DFT results

crystal, symmetry, system, method, remark, conduction band minimum below the vacuum level [eV]
InAl2As3, Cc, "(010) surface, 18.5 Å film", optB86b-vdW, -, 4.21
RbNaPb2As2, P3m1, "(11-20) surface, 10.7 Å film", HSE, -, 2.89
SrSnF6, "Fm-3m, cubic", "(001) face, 17.5 Å film", LDA, -, 4.39
LiSn3BiTe5, -, "(11-20) slab, about 9 Å thick (on the ordered crystal's own axes)", HSE03, -, 3.89
NaLiBe2As2, "P-3m1, trigonal", "(11-20) face, 5.7 Å film", HSE, -, 3.13
ZrPtSSe3, "Pm, monoclinic", "ultrathin sheet, 3 layers", MS1, doubtful, 4.59
Li2PbGeSe4, "I-42m, tetragonal", "(100) face, 3.4 Å film", r²SCAN, -, 3.87
CsTiTe2, "C2/c, monoclinic", "(001) face, 5.9 Å film", HSE, -, 3.69
ferrous pseudobrookite (FeTi2O5), -, "(001) face, 5.0 Å film", HSE, -, 2.39
Ag2HgGeS3Te, "Cm, monoclinic", "(010) face, 12.0 Å film", HISS, -, 4.49
BeAg2SnTe4, I-42m, "(100) surface, 12.1 Å film", r²SCAN, -, 4.43
Cd2Zn2Se3Te, "R3m, rhombohedral", "(11-20) face, 8.4 Å film", r²SCAN, -, 3.94
Sr2BiI, -, "(11-20) slab, about 10 Å thick (on the ordered crystal's own axes), with Sb for the outermost Bi", BLYP, -, 1.74
InScN2, "Pmc21, orthorhombic", "(010) face, 6.1 Å film", GGA-PBEsol, -, 4.09
Ga5P2Sb3, "R3m, rhombohedral", "(11-20) face, 6.2 Å film", r²SCAN, -, 4.68
Fr2AgAuCl6, "I4/mmm, tetragonal", "(100) face, 7.2 Å film", HISS, -, 4.58